r²SCAN+rVV10 run on HfSiO4 glass, one Ne atom, at one cell's lowest site, centred 3.07 Å from the nearest atom of the undisturbed glass, closest contact Ne to O 3.09 Å, at rest (remark: a learned potential made the glass) finished: net atomic charge on Ne (Bader) = -0.02 e, maximum atomic displacement of the glass = 0.02 angstrom, distortion energy of the glass matrix = 0.00 eV
ωB97M(2)//PBE0-D3(BJ) run on the gas-phase reaction WMe6 + H2O → WMe5(OH) + CH4 (remark: not checked against measurements) finished: reaction enthalpy at 298 K = -138.5 kJ/mol
scalar-relativistic ωB97M-V run on technetium–ruthenium neutral-atom pair in isolation, lowest electronic state found, classical scattering by the repulsive part of the potential, by centre-of-mass energy (remark: not checked against measurements) finished: transport cross-section σ_tr at E = 100 eV = 4.38 Å², transport cross-section σ_tr at E = 300 eV = 2.98 Å², transport cross-section σ_tr at E = 1000 eV = 1.77 Å², transport cross-section σ_tr at E = 3000 eV = 0.955 Å²
r²SCAN-D4/SMD//B3LYP-D4 run on the aqueous cleavage of the Si-Si bond of Si(OH)-Si at a corner of a ten-atom cage cut from silicon and capped with H, as on a (111) face (a cluster model of silicon) by HF, 3 further explicit waters, etchant at 1 mol/L, associative path (remark: this method missed its lab check) finished: Gibbs energy change ΔG for forming the prereaction complex from the separated reactants at 25 °C = 15.8 kJ/mol, free-energy difference at 25 °C (first intermediate, an adduct, minus separated reactants) = 55.8 kJ/mol, Gibbs free energy of the second intermediate (bond cleaved, new group on the central atom) relative to the separated reactants at 25 °C = 78.8 kJ/mol, Gibbs free energy change at 25 °C from the separated reactants to the third transition state (2 H transfers) = 72.2 kJ/mol, G_rel of the product complex (25 °C, reference: infinitely separated reactants) = -57.1 kJ/mol